DFT results

formula, space group, system, experimental value, method, calculated E_gap [eV]
Si2GeO6, C2, -, -, HSE06@PBE, 6.49
GaB3N3As, Pmm2, on the lattice of GaB3N3P, -, PBE+D3(BJ), 0.39
orthorhombic intermetallic LuYZrTa, "Pmm2, No. 25", -1.5% (001) biaxial strain, -, DFT-r2SCAN, 0.00
HfSn2S5Se, -, "freestanding sheet, in-plane ε_xx = ε_yy = -0.75%", -, optB88-vdW, 0.78
SiGe2N4, P21/m, +1% biaxial strain in the (010) plane, -, HSE06@PBE, 4.23
wurtzite BAs, "P63mc, No. 186", -, "BAs (zincblende, F-43m): band gap 1.82 eV", GFN1-xTB (tight binding), 2.00
ScTiAl2O6, R3, -, -, DFT-PBEsol, 0.00
Ni3Zn3GaSb, Amm2, -2.4% biaxial strain in the (001) plane, -, LAK, 0.00
hexagonal ordered Ta0.5Nb0.5C, "P-6m2, No. 187", "pressure: 5 GPa, input structure: P3m1", -, DFT-PBE, 0.00
trigonal ordered Ge0.625Si0.375, "P3m1, No. 156", +1.6% axial strain in the [1-100] direction, -, PBE0, 1.52
NbAsBr, -, freestanding sheet, -, DFT-PBEsol, 0.00
trigonal GaAl2Sb2As, "P3m1, No. 156", -, -, DFT-r2SCAN, 0.47
trigonal Pb6SSe3Te2, "P3m1, No. 156", -, -, HSE03, 0.66
orthorhombic ScPb2SbO6, "Imm2, No. 44", -1.6% (100) biaxial strain, -, DFT (LDA), 2.63
tetragonal niobium selenide (Nb2Se5), "I4/mmm, No. 139", external pressure of 2 GPa, -, RPBE, 0.00
orthorhombic TiGeO4, "Cmmm, No. 65", at the lattice parameters of SnGeO4, -, DFT-r2SCAN, 1.38